According to LDA, trigonal C6HfSi2Ti3 (space group P3m1) has a directionally averaged hole effective mass (harmonic mean) of 1.497 m_e.

According to HSE06, MgCu3B (space group Pm-3m) has a DOS within ~0.2 eV of E_F of 0.219 states/eV per atom.

At the PBEsol level, tetragonal AlP (space group P4_2/mnm) (+1.5% isotropic strain within the (100) plane) shows a frequency of the lowest Γ-point optical mode (negative values denote imaginary frequencies) of 48.77 cm⁻¹, a relative permittivity ε_r (electronic contribution, averaged over directions) of 8.168 and a polarization-averaged long-wavelength refractive index of 2.858. When unstrained AlP (cubic, F-43m) is measured, the electronic permittivity is 7.6. When unstrained AlP (zincblende, F-43m) is measured, the refractive index is 3.1.

According to HSE06, tetragonal BaCaSr4 (space group P4/mmm) has a formation enthalpy of 0.02 eV per atom.

At the PBEsol level, cubic Mg3NZn (space group Pm-3m) shows a DOS within ~0.2 eV of E_F of 0.328 states/eV per atom, a G_H of 52.11 GPa, a Young's modulus E in the Hill approximation of 126.8 GPa, an elastic stiffness constant C11 of 132.8 GPa, an elastic stiffness constant C12 of 45.73 GPa and an elastic stiffness constant C44 of 58.75 GPa.

At the PBEsol level, NiB (space group Cmcm) (-1.5% uniaxial strain along [010]) shows a DOS within ~0.2 eV of E_F of 0.287 states/eV per atom, an average Fermi velocity of 4.442 10⁵ m/s, an E(ε) − E(0) of 2.151 meV per atom and a tension-positive uniaxial stress of -6.005 GPa.

According to PET-MAD-S 1.6 (machine-learned potential), ZnAsP (space group C2) has a highest Gamma-point phonon wavenumber of the calculated cell of 372.5 cm⁻¹.

At the rVV10 level, Sc2CF2 (space group P-3m1) shows a cell volume per atom of 12.6 Å^3/atom.

At the Stillinger-Weber (force field) level, tetragonal ordered ZnS0.8Te0.2 (space group I-4) shows a G_H of 29.89 GPa, a Young's modulus E in the Hill approximation of 79.46 GPa, an elastic stiffness constant C11 of 114.6 GPa, an elastic stiffness constant C12 of 59.00 GPa, an elastic stiffness constant C13 of 60.68 GPa and an elastic stiffness constant C33 of 108.1 GPa.

At the HSE06 level, orthorhombic In2S4Sc (space group Imma) shows a cell volume per atom of 23.3 Å^3/atom.

According to r²SCAN, Zr6Ta3Ir2Rh (space group Cmmm) (+0.75% biaxial strain in the (100) plane) has a DOS within ~0.4 eV of E_F of 0.834 states/eV per atom, an E(ε) − E(0) of 1.529 meV per atom and an avg. in-plane stress (+ = tension) of 1.730 GPa.

At the PBEsol level, tetragonal Al2GaN3 (space group I4/mmm) (pressurized to 5 GPa) (remark: without LO-TO splitting) shows a highest phonon wavenumber at q = 0 (without LO–TO splitting) of 725 cm⁻¹.

According to optB88-vdW, tetragonal C2KS2 (space group I4/mmm) has a computed smallest valence-to-conduction band gap at the same k-point of 1.803 eV.

At the WC level, orthorhombic Cu2GeSTe2 (space group Imm2) (uniaxially strained by +3% along [001]) shows a DOS within ~0.2 eV of E_F of 0.283 states/eV per atom, an E(ε) − E(0) of 1.825 meV per atom and a tension-positive uniaxial stress of 0.818 GPa.

At the r²SCAN level, rhombohedral O3RbRu (space group R-3m) shows a DOS within ~0.4 eV of E_F of 0.368 states/eV per atom.

At the HSE06 level, monoclinic Ga5N4Sb (space group Cm) shows a cell volume per atom of 13.9 Å^3/atom.